Calculations on interstitial C near the SiO2/4H-SiC interfaces on both polar faces (model 3) (0.9 Å into the amorphous SiO2 from interface 1, the Si face, (0001), of 4H-SiC against SiO2, bonded to 1 C + 1 H at charge +2, bonded to 1 C + 1 H + 1 Si at charge -2) with HISS (remark: one site in one model; the defect moves or rebonds away from this site; the same calculation in HSE06 missed its lab check) yield a (+2/+1) charge transition level above the VBM of 4H-SiC of 0.62 eV and a (+1/0) charge transition level above the VBM of 4H-SiC of 1.34 eV.